First-principles data

At the r2SCAN level, Li₂MgPb₃ (P4/mmm) shows a ρ_calc of 7.78 g/cm^3, a formation energy with respect to competing phases of 11 meV/atom, a cohesion energy of 2.47 eV per atom and a density of states at the Fermi energy of 0.32 per eV per atom.

According to r2SCAN, VTcO₆ (P1) has a magnetic moment of 0.00 μB/atom.

At the the learned potential PET-MAD, at its own relaxed structure and not DFT's level, PdAsPo (P213) shows a relaxed volume (MLIP only) of 22.42 Å³/atom and a MLFF formation energy at the MLFF-optimized geometry of -0.229 eV per atom.

At the r2SCAN level, YNiP (I41md) shows a ρ_calc of 5.88 g/cm^3, a formation energy with respect to competing phases of 7 meV/atom, a cohesion energy of 5.38 eV per atom and a density of states at the Fermi energy of 0.46 per eV per atom.

According to r2SCAN, RbHClF (Pmc2₁) has a ρ_calc of 2.74 g/cm^3.

According to PBEsol, Laves phase RbBi₂ has a room-temperature resistivity of 32.1 μΩ cm.

At the r²SCAN+rVV10 level, RbGeIBr₂ (Pmc2₁) shows a ρ_calc of 4.15 g/cm^3 and a cohesion energy of 2.94 eV per atom.

According to optB86b-vdW, MgCdCl4 (R-3m) has a ρ_calc of 3.26 g/cm^3 and a formation energy with respect to competing phases of 9 meV/atom.

At the r2SCAN level, NaSrPt2H6 (P4/mmm) shows a r2SCAN electron-phonon resistivity at 300 K in the lowest-resistivity direction of 8.90 μΩ cm, a resistivity ratio of the least conductive to the most conductive direction at the r2SCAN level of 1.44, a r2SCAN electron-phonon resistivity at 77 K in the Ziman approximation of 0.36 μΩ cm, a r2SCAN phonon-limited TCR at 300 K of 0.623 % per K, a r2SCAN Drude scattering time τ at 300 K of 8.8 fs and a r2SCAN plasma frequency of 7.06 eV.

According to PBEsol, from the optical spectrum, IrPtP (F-43m) (wavelength: 800, thickness: 10) has a Drude plasma frequency of 4.72 eV.

At the PBEsol level, AuSb7Te2 (R-3m) shows a computed band gap of 0.00 eV.

According to r²SCAN+rVV10, Cs₂CaSiTe₄ (Fddd) has an incompressibility of 11 GPa.

At the r2SCAN level, Li₂MgCl₄ (Cmmm) shows an average volume per atom of 19.5 Å³/atom.

At the HSE06 level, CuPtPS2 (Cmc21) shows a computed band gap of 0.71 eV.

According to rev-vdW-DF2, SbSeI (Pnma) has a magnetic moment of 0.00 μB/atom.

At the PET-MAD, quasi-harmonic to first order, on a structure that the potential relaxed and DFT didn't level, K₄OBr₂ (C2/m) shows an orientationally averaged coefficient of linear thermal expansion α at 300 K from a machine-learned interatomic potential of 43.7 10⁻⁶/K, a thermodynamic Grüneisen parameter at 300 K computed with a machine-learned interatomic potential of 1.42 and a thermal pressure coefficient αK_T at 300 K (MLIP) of 1.92 MPa/K.

According to r2SCAN, ZrSnTe (P4/nmm) has a room-temperature resistivity of 37.7 μΩ cm.

According to r2SCAN, NaLiPb2F6 (R3) has an average volume per atom of 14.1 Å³/atom.

At the r²SCAN+rVV10 with independent particles and HSE06's gap, at 589 nm level, CuMgBO₃ (P2₁/m) shows a refractive-index anisotropy Δn at 589 nm (when below the direct energy gap) of 0.380 and a refractive index n at 589 nm (below the direct band gap) of 2.10.

According to r²SCAN+rVV10, BaSnGeH (P4/nmm) has a photon-energy span of the hyperbolic band of 0.58 eV, a C* value in CIELAB colour space of 7, a lightness index L* of 71, an a* of -4, a b* value of -5 and a minimum ħω_p over polarizations of 1.43 eV.

According to r2SCAN, Cs₃AsO₄ (I-42m) (remark: without LO-TO splitting) has an ω_max(Γ) of 782 cm-1.

At the r2SCAN level, double perovskite Cs2NaSbCl6 (Fm-3m) shows a ΔH_f of -1.80 eV per atom.

According to r²SCAN, from the Fermi surface, NaCu₂S₂ (P-3m1) has a mean plasma energy ħω_p of 2.80 eV.

At the a fit to the RPA's screening (on r²SCAN's bands) level, CaAlSnN3 (R3m) shows a screening wavenumber of 1.40 Å⁻¹.

At the phonons alone in PBEsol, at 300 K level, antifluorite Ir₂P shows an electron MFP at 300 K of 22.8 nm.

According to r2SCAN, Ba₂ThSnO₆ (R-3) has a ρ_calc of 7.38 g/cm^3, a formation energy with respect to competing phases of 28 meV/atom and a cohesion energy of 6.09 eV per atom.

At the r²SCAN+rVV10 level, YH₂Br (R-3m) (remark: or more) shows a highest hole effective mass in any crystal direction of 50 m0.

According to PBEsol, HfTiN (Cmmm) has a minimum eigenvalue of the electron-phonon resistivity tensor ρ_e-ph at 300 K of 14.95 μΩ cm, a maximum-to-minimum directional resistivity ratio of 3.01 and a 300 K nanowire resistivity for a square cross section 8 nm on a side of 20.7 μΩ cm.

At the DD-r²SCANH with spin-orbit coupling level, Tl4Al3Ge3O12Cl (P-43n) shows an E_g^dir − E_g (DD-r2SCANH) of 0.00 eV.

According to r2SCAN, RbK(BrO₃)₂ (R3m) has a highest zone-centre vibrational wavenumber excluding the longitudinal-optical (LO) shift of 812 cm-1, a Raman shift of the strongest line from 700 to 1400 cm⁻¹ of 800 cm-1, a Raman scattering efficiency of the strongest peak in the 700–1400 cm⁻¹ range of 324.9 10⁻⁹ per cm and steradian, a differential Raman cross-section per unit volume summed over all non-LO lines between 700 and 1400 cm⁻¹ of 677.2 10⁻⁹ per cm and steradian and a Raman area ratio A_peak/A_total (strongest peak within 700–1400 cm⁻¹ over full spectrum) of 39 %.

At the HSE06 level, Zr₇TiO₁₆ (P1) shows a computed band gap of 4.82 eV.

According to r²SCAN+rVV10, YCBr (C2/m) has an optical transmission window width above the lowest-energy plasmon of 0.08 eV, a photon-energy span of the hyperbolic band of 2.08 eV, a C* value in CIELAB colour space of 15, a lightness index L* of 63, an a* of 4 and a b* value of 14.